Computed values

- rock salt sodium iodide(001) surface, 12.8 Å film: TPSS valence band maximum below the vacuum level 6.04 eV; vs observed: NaI (Fm-3m): ionisation energy 7.3 eV (photoemission threshold)